Computed values

Within DFT (r2SCAN), orthorhombic LaAgAl$_2$ (Cmcm) is found to have a density ρ of 5.41 g/cc, a decomposition energy (negative if stable) of 45 meV/atom, a cohesive energy per atom of 3.92 eV atom⁻¹ and a density of states at the Fermi energy of 0.57 per eV per atom.
Ti$_2$SnC MAX phase(10$\bar{1}$0) surface (P6$_3$/mmc) was studied in DFT (r2SCAN), where its E$_{vac}$ − E$_F$ equals 3.94 eV.
ZnBeGe2N4 (Pc) was studied in hybrid DFT (HSE06), where its computed E$_g$ equals 3.93 eV.
monoclinic Sc$_{16}$Co$_{24}$Ir$_7$As (C2/m) was studied in DFT (r2SCAN), where its cell volume per atom equals 14.4 A^3/atom.
Within DFT (r2SCAN), hexagonal Zr$_2$Fe$_{12}$P$_7$(21$\bar{3}$0) surface (P$\bar{6}$) is found to have a surface formation energy of 2.02 J/m^2.
tetragonal Ni$_3$Ir (I4/mmm) was studied in DFT (r2SCAN), where its net magnetic moment μ equals 0.76 μB/atom.
Within DFT (r2SCAN), orthorhombic CaCo$_2$Si$_3$(100) surface (Cmcm) (remark: on the CaSi side of (100), N next to Ca, H to Ca and Si) is found to have an E$_a$(NH$_3$* dissociation, r2SCAN) of 0.66 eV and a transition-state (TS) energy for NH$_3$ splitting at the r2SCAN level of -0.156 eV.
pyrochlore Lu$_2$V$_2$O$_7$ (Fd$\bar{3}$m) was studied in r2SCAN+U, where its E equals 263 GPa.
monoclinic Sr$_{17}$Cu$_{18}$AuP$_{18}$(31$\bar{1}$) surface (C2) was studied in DFT (r2SCAN), where its surface formation energy equals 0.96 J/m^2.
Within DFT (r2SCAN), alpha-quartz SiO$_2$ is found to have a density ρ of 2.63 g/cc, a decomposition energy (negative if stable) of -390 meV/atom and a cohesive energy per atom of 6.47 eV atom⁻¹. Experiment gives it a density of 2.66 g/cm³ (quartz, amethyst variety) and a cohesive energy of 1859 kJ/mol (α-quartz, 298 K, enthalpy of atomisation from thermochemical data).
tetragonal ordered InSb$_{0.5}$P$_{0.5}$(102) surface (I$\bar{4}$2d) was studied in RPBE (remark: on (102), C nearest to In, O to P), where its RPBE dissociative adsorption energy of CO$_2$ (adjacent fragments) equals 1.24 eV.
Within DFT (r2SCAN), the (21-31) surface of ThMn2Co3 (P6/mmm) is found to have a surface formation energy of 1.82 J/m^2.